DFT results

uncovered (110) face of tungsten, surface W atom (bonded to 10 W, and to N of the adsorbate; 0.1 Å above the adsorbate-free surface's top heavy atom; one of 3 alike) beside intact adsorbed N2O, θ = 0.88 nm⁻²
functional: r²SCAN+rVV10
remark: at best metastable, as a reacted form is lower
shortest W-W bond distance: 2.68 angstrom
max. W-W bond distance: 3.21 angstrom
length of the W-N bond to the adsorbed species: 2.17 angstrom